compound & symmetry & functional & remark & mean electron effective mass [electron masses] \\
\hline
tetragonal Ag$_2$SeI$_4$ & I4/m & r2SCAN+D3(BJ)-ATM & - & 0.65 \\
cubic RbKSe & F-43m & DFT-r2SCAN & - & 0.34 \\
NaNbTe2 & P-6m2 & DFT-PBEsol & doubtful: the gap is so narrow that the bands may be inverted & 0.45 \\
tetragonal HfTiPb$_2$O$_6$ & P4mm & PBEsol+U & doubtful & 0.88 \\
tetragonal ZnBeSi$_2$Sb$_4$ & I-4 & DFT-r2SCAN & - & 0.35 \\
cubic IrZrLiSi & F-43m & vdW-DF-cx & - & 0.43 \\
Sr2PdO4 & Cmmm & DFT (LDA) & - & 1.49 \\
orthorhombic GaScY$_2$N$_4$ & Pmmm & DFT-PBEsol & - & 0.18 \\
orthorhombic Ca$_2$RbCl$_5$ & Immm & r2SCAN+D3(BJ) & - & 0.92 \\
Al7P4Sb3 & R3 & DFT-r2SCAN & - & 0.32 \\
rhombohedral MgBaTe$_2$ & R3m & TASK & - & 0.52 \\
trigonal AlPSiS & P3m1 & r2SCAN+rVV10 & - & 0.52 \\